* pristine monoclinic HfO2(-111), one impact of a neutral 25 eV He atom, incident along the normal, aimed at a point 0.1 Å from the highest Hf atom, on a line that passes 1.69 Å from O at the top and 0.10 Å from Hf 0.9 Å below the top, slab at 0 K, depths below the host's highest atom, negative above it: r²SCAN molecular dynamics (remark: one trajectory, not a mean) kinetic energy (KE) of the bombarding particle after 0.4 fs 25.00 eV, kinetic energy (KE) of the bombarding particle after 2.2 fs 24.97 eV, kinetic energy (KE) of the bombarding particle after 4.1 fs 24.79 eV, kinetic energy (KE) of the bombarding particle after 6 fs 23.36 eV, kinetic energy (KE) of the bombarding particle after 8.9 fs 0.15 eV, kinetic energy (KE) of the bombarding particle after 11.4 fs 20.81 eV
* the aqueous cleavage of the Si-N bond of Si(NHSiH3)F2-NHSiH3 (a cluster model of silicon nitride) by HF with H3O⁺, 3 further explicit waters, etchant at 1 mol/L, its parts already together, associative path: PBE0-D3(BJ)/SMD//B3LYP-D4 (remark: this method missed its lab check; in ωB97M-V/SMD it lies below a neighboring minimum, so is no barrier from that side) Gibbs energy ΔG of transition state 2 (transfer of hydrogen) relative to the infinitely separated reactants at 25 °C 30.7 kJ mol⁻¹, G(TS4) − G(separated reactants) for Si–O bond formation at 25 °C -2.4 kJ mol⁻¹
* gas-phase dissociation GeH(OMe)2⁻ → GeH(OMe)⁻ + OCH3: ωB97M-V//ωB97X-D3(BJ) (remark: not checked against measurements) E_diss at 0 K 3.61 eV
* Si impurity replacing Hf at the 180° DW on (010) in the polar o-phase (Pca2_1) of HfO2, tetragonal order reversed and polar layers in registry across the DW (local Pbca structure), defect charge 0, site (0, 0, 0) of the nonpolar reference cell, 1 defect/106 Å² of DW: LDA on r²SCAN+rVV10 geometries (remark: not checked against measurements) trapping energy of the defect at the domain wall, positive if attractive 0.008 eV, magnitude of ΔE between the domains on either side of the wall 0.000 eV
* a 5-atom Ru cluster on monolayer WSe2, lowest form found, unreacted with the surface: r²SCAN+rVV10 (remark: this method missed its lab check) binding energy per atom relative to isolated adatoms (positive = bound) 1.44 eV, energy to remove one atom from the cluster as an isolated adatom 2.26 eV, per-atom energy with the bulk metal as zero 3.06 eV, binding energy per atom relative to free atoms (positive = bound) 3.61 eV
* Al(C2H5)I2_ads → Al(C2H5)I_ads + I_ads on aluminum-terminated theta-phase CuAl2(001): harmonic transition-state theory on RPBE//rev-vdW-DF2 log10 k_fwd (s⁻¹) at 200 °C 10.6, log10 k_fwd (s⁻¹) at 300 °C 11.0, log10 k_fwd (s⁻¹) at 400 °C 11.3, log10 of the backward rate constant in site⁻¹ s⁻¹ at 300 °C and unit coverages 11.6, base-10 logarithm of the reactive sticking coefficient at 300 °C 0.0
* one ruthenium atom incorporated in MnP-type RhSi at the silicon lattice site 2.6 Å below the (011) surface terminated by silicon, crystal axes b, a, c in order of increasing length: BEEF-vdW on rescaled rev-vdW-DF2 geometries (remark: the same calculation in rev-vdW-DF2 missed its lab check on pure metals) substitution energy of Ru for Si relative to bulk Ru and bulk Si 3.51 eV, ΔE_seg (this site minus the equivalent site at 4.2 Å depth) -0.29 eV
* chd adsorbed on Co(0001), chd: 1,3-cyclohexadiene: detailed balance with unit sticking on r²SCAN+rVV10//rev-vdW-DF2 (remark: the same calculation in rev-vdW-DF2 missed its lab check on binding energies) log10 k_des (s⁻¹) at 200 °C -2.4, log10 k_des (s⁻¹) at 300 °C 1.1, log10 k_des (s⁻¹) at 400 °C 3.6
* α-Al2O3 (R-3c), Ga migration by the interstitial mechanism, path: the lowest for long-range travel, charge +1: DFT (r2SCAN) (remark: a rival form or path lies close; not checked against measurements) volume of migration, defined as +∂Em/∂p -0.1 Å3, ∂Em/∂ε_biax in the (001) plane, tensile strain positive -3 meV/%, minimum strain derivative of the migration barrier over orientations, uniaxial stress along [100] (tensile strain positive) -60 meV/%, maximum strain derivative of the migration barrier over orientations, uniaxial stress along [100] (tensile strain positive) 41 meV/%
* amorphous SiO2 film surface with an areal OH density of 4.1/nm², reaction O-H* + Ru(PhEt)(Et-chd) → O-Ru(PhEt)(Et-chd·H)* (Ru(PhEt)(Et-chd) = (1-ethyl-1,4-cyclohexadiene)(ethylbenzene)ruthenium), slab cell with a surface area of 1.45 nm²: ωB97M-V//r²SCAN+rVV10 (remark: not checked against measurements; one patch of a glass that a learned potential made; the slab has a lower form) E(adsorbed products) − E(separated reactants) -1.54 eV
* O interstitial in amorphous In2O3, site where the 0 charge state forms a peroxide anion, one O coordinated to three In at 2.23, 2.31 and 2.49 Å, the other to two In at 2.16 and 2.43 Å: DFT (r2SCAN) (remark: a learned potential made the glass; not checked against measurements, and a related check on crystals missed; a single hole may be bound too weakly; one site in one model) defect correlation energy U_eff -0.28 eV
* zinc blende indium(III) arsenide (#216), Ir(In): DD-RSH-CAM (remark: a charge may not be stable; this method missed its lab check) q_max (stable charge states) 2 e
* SiC (carborundum) (#186), substitutional Sc on the Si site at the (3,1) single Shockley stacking fault on the (0001) plane, 4H polytype, Zhdanov symbol read towards the Si-terminated face, charge state q = -1: PBEsol on rescaled r²SCAN geometries (VASP) (remark: not checked against measurements; uncertain by about 0.005 eV from the potential step across the fault) energy change on moving the guest from a bulk cubic site on its lower-energy side of the polar fault to the site nearest the fault plane (negative if bound) 0.189 eV, energy change on moving the guest from a bulk cubic site on its lower-energy side of the polar fault to the lowest-energy site near the fault (negative if bound) -0.041 eV
* beta-trisilicon tetranitride (#176), Ag(Si), M_tot = 4 μ_B at q = +1, M_tot = 3 μ_B at q = 0: DD-r²SCAN (remark: the spin is unsure; such values missed their lab check) emission FWHM at 0 K for electron capture in charge state +1 0.50 eV
* amorphous indium gallium zinc oxide with an atomic ratio of In:Ga:Zn = 3:1:2, In atom (bonded to 5 O; to 6 O without the defect; 3.65 Å from the defect) at an O vacancy holding two H (charge 0; as two H on metals; the missing O was bonded to 4 In; nearest metals In at 1.9 Å, In at 2.2 Å, In at 2.4 Å, In at 2.4 Å and Ga at 3.4 Å): HSE06 on r²SCAN geometries (remark: such values missed their lab check, which had only other elements; a learned potential made the glass) ¹¹⁵In quadrupolar coupling constant C_Q 111 MHz
* N on O's site in amorphous InGaZnO4 of low density (4.75 g/cm³), at an O site originally bonded to Ga at 1.83 Å, Zn at 2.00 Å, In at 2.06 Å: HISS (remark: a learned potential made the glass; not checked against measurements, and a related check on crystals missed; one site in one model) (−1/+1) thermodynamic transition level below the conduction band edge 1.28 eV, (−1/+1) thermodynamic transition level above the valence band edge 2.27 eV
* gas-phase dissociative electron attachment e⁻ + MoCp2(NH2) → MoCp2⁻ + NH2: B2GP-PLYP-D3(BJ)//ωB97X-D3(BJ) (remark: not checked against measurements) thermodynamic energy threshold E_thr at 0 K 1.70 eV
* bare Cu(111), (diisopropylamino)silane adsorbed, 0.88 nm² cell, gas at 10 Pa: transition-state theory on rev-vdW-DF2//r²SCAN+rVV10 (remark: this method missed its lab check on desorption) log10 of the equilibrium fractional coverage by the intact molecule at 250 °C, ignoring reactions -7.4
* the aqueous cleavage of the Y-O bond of Y(OH)F(H2O)-OY(OH)2(H2O) (a cluster model of Y2O3) by HCl, 3 further explicit waters, etchant at 1 mol/L, its parts already together, a path on which the metal first binds the new group: ωB97M-V/SMD//B3LYP-D4 (remark: this method missed its lab check; the change with temperature is unreliable; the metal has fewer neighbors than in many solids, so may react far more easily than its film; the metal may hold too few waters; ωB97M-V's barriers on metals are below measured ones; forms with a further bridge, which can be much lower, were left out) Gibbs free energy barrier at 80 °C (largest rise from the reactants or any preceding minimum) 52.6 kJ mol⁻¹, log₁₀(k_TST/s⁻¹) per bond (80 °C, [preassociated etchant] = 1 M) 5.1
* gaseous WCl4(C2H4), name: tetrachloro(ethylene)tungsten: ωB97M-V//ωB97X-D3(BJ) (remark: not checked against measurements; a ground state's spin is unsure) AIE 7.97 eV
* the gas-phase ligand exchange Mo(CH2CHCH2)Cp(CO)2 + AlCl3 → MoCpCl(CO)2 + Al(CH2CHCH2)Cl2: transition-state theory with Eckart tunneling on ωB97M-V//ωB97X-D3(BJ) (remark: not checked against measurements; in ωB97M-V at 300 °C it's limited by the products' separation, so only an upper bound) log₁₀ of the rate coefficient in cm³ molecule⁻¹ s⁻¹ at 100 °C in the high-pressure limit -28.0, log₁₀ of the rate coefficient in cm³ molecule⁻¹ s⁻¹ at 200 °C in the high-pressure limit -23.6, log₁₀ of the rate coefficient in cm³ molecule⁻¹ s⁻¹ at 300 °C in the high-pressure limit -20.8, log₁₀ of the rate coefficient in cm³ molecule⁻¹ s⁻¹ at 400 °C in the high-pressure limit -18.8
* Cu3P (cuprous phosphide) (#164), r2SCAN lattice parameters and atomic positions: DFT (r2SCAN) (remark: the lattice has imaginary phonons at 295 K in one or more functionals) resistivity–mean free path product for transport along a, constant-λ approximation 12.6 ×10⁻¹⁶ Ω m², product of bulk resistivity and electron mean free path for current along c, with constant mean free path 17.0 ×10⁻¹⁶ Ω m², ρ0λ from the directionally averaged conductivity in the constant-mean-free-path approximation 13.8 ×10⁻¹⁶ Ω m²
* Ag (elemental silver) (#225), silver vacancy at the edge dislocation with b = 1/2⟨110⟩, Burgers vector b = 1/2⟨110⟩, ξ = ⟨112⟩, glide on (111), linear defect density of 1 per 9.9 Å: r²SCAN on PBEsol geometries (remark: this method missed its lab check) dislocation binding energy Eb (Eb > 0 means attraction) 0.22 eV
* gas-phase dissociative ionization e⁻ + TiCl3(SMe) → TiCl3 + SMe⁺ + 2 e⁻: B2GP-PLYP-D3(BJ)//ωB97X-D3(BJ) (remark: not checked against measurements) thermodynamic energy threshold E_thr at 0 K 12.08 eV